Computed values

Calculations on a Zn atom (bonded to 4 O; 3.68 Å from the defect) at an O vacancy holding one H (charge +1; as H on metal; the missing O was bonded to 1 In and 3 Zn; nearest metals Zn at 1.7 Å, In at 2.1 Å, Zn at 2.2 Å, Zn at 2.5 Å and Zn at 3.1 Å) in amorphous InZnO_x (In/Zn = 1/3) with r2SCAN meta-GGA (remark: not checked against measurements; a learned potential made the glass; without the cell's charged background, about 0.2 eV higher per unit of positive charge; with the core hole its sign may differ) yield an initial-state Zn 1s binding-energy shift (relative to its element's mean in the defect-free film) of 0.21 eV and an initial-state Zn 1s binding-energy shift (relative to the same atom without the defect) of -0.09 eV.

With r2SCAN meta-GGA, we obtain for a Zn atom (neighbours O at 1.99, 2.02 and 2.16 Å; H at 1.72 and 1.96 Å; nearest metal In at 2.87 Å; 1.72 Å from the defect) at an O vacancy holding two H (charge 0; as two H on metals; the missing O was bonded to 3 In and 1 Zn; nearest metals In at 1.8 Å, Zn at 2.0 Å, In at 2.2 Å, In at 2.6 Å and Ga at 3.5 Å) in amorphous InGaZnO4 (remark: not checked against measurements; a learned potential made the glass; includes a lasting rearrangement of the glass; with the core hole its sign may differ) an initial-state Zn 1s binding-energy shift (relative to its element's mean in the defect-free film) of 0.96 eV and an initial-state Zn 1s binding-energy shift (relative to the same atom without the defect) of 0.50 eV.

With r2SCAN meta-GGA, we obtain for a Zn atom (neighbours O at 1.93, 2.00 and 2.03 Å; H at 1.66 Å; nearest metal Zn at 2.57 Å; 1.66 Å from the defect) at interstitial H (charge -1; as H on metal; nearest metals Zn at 1.7 Å, Zn at 1.8 Å, Ga at 2.2 Å, Zn at 2.9 Å and Zn at 3.1 Å) in amorphous InGaZnO_x (In/Ga/Zn molar ratio 1/1/2) (remark: not checked against measurements; a learned potential made the glass; usually not the lowest form at this charge; includes a lasting rearrangement of the glass; without the cell's charged background, about 0.2 eV higher per unit of positive charge; with the core hole its sign may differ) an initial-state Zn 1s binding-energy shift (relative to its element's mean in the defect-free film) of 0.62 eV and an initial-state Zn 1s binding-energy shift (relative to the same atom without the defect) of 0.54 eV.

With r2SCAN meta-GGA, we obtain for a Zn atom (with a share of the trapped electrons; neighbours O at 1.96, 1.99 and 2.04 Å; nearest metal Zn at 2.48 Å; 2.11 Å from the defect) at an O vacancy holding one H (charge -1; as H on metal; the missing O was bonded to 1 In, 1 Ga and 2 Zn; nearest metals Zn at 1.6 Å, In at 1.6 Å, Zn at 2.1 Å, Zn at 2.4 Å and Ga at 2.9 Å) in amorphous InGaZnO_x (In/Ga/Zn molar ratio 1/1/4) (remark: not checked against measurements; a learned potential made the glass; it may ionize in a larger cell; metals trap two of the electrons, and in HSE06 such forms are almost never as stable as charge +1; without the cell's charged background, about 0.2 eV higher per unit of positive charge; with the core hole its sign may differ) an initial-state Zn 1s binding-energy shift (relative to its element's mean in the defect-free film) of 0.64 eV and an initial-state Zn 1s binding-energy shift (relative to the same atom without the defect) of 0.82 eV.

Calculations on a Zn atom (bonded to 4 O; to 5 O without the defect; 3.99 Å from the defect) at an O vacancy (charge 0; the missing O was bonded to 2 In, 1 Ga and 1 Zn; nearest metals Ga at 1.7 Å, Zn at 1.7 Å, In at 2.5 Å, In at 3.0 Å and Ga at 3.5 Å) in amorphous In-Ga-Zn oxide (In:Ga:Zn = 5:1:3) with r2SCAN meta-GGA (remark: not checked against measurements; a learned potential made the glass; with the core hole its sign may differ) yield an initial-state Zn 1s binding-energy shift (relative to its element's mean in the defect-free film) of -0.60 eV and an initial-state Zn 1s binding-energy shift (relative to the same atom without the defect) of -0.04 eV.